Calculated properties

| formula | system | method | remark | log10 of the reaction rate per free site in s⁻¹ from the gas phase at 1 Torr and 25 °C | log10 of the reaction rate per free site in s⁻¹ from the gas phase at 1 Torr and 250 °C | log10 of the reaction rate per free site in s⁻¹ from the gas phase at 1 Torr and 600 °C | log base 10 of the per-second reaction rate constant of the adsorbed species at 25 °C | log base 10 of the per-second reaction rate constant of the adsorbed species at 250 °C | log base 10 of the per-second reaction rate constant of the adsorbed species at 600 °C |
|---|---|---|---|---|---|---|---|---|---|
| α-cristobalite SiO2(101) with 4.9 Si-CH3 per nm² | etch step (*O)3Si(CH3) + HCl(g) → (*O)2SiCl(CH3) + *OH (HCl breaking the Si-O back bond), 1.63 nm² cell | transition-state theory on rev-vdW-DF2//r2SCAN+rVV10 | r2SCAN+rVV10 missed its lab check on barriers | -20.1 | -10.5 | -5.3 | -15.3 | -3.7 | 2.4 |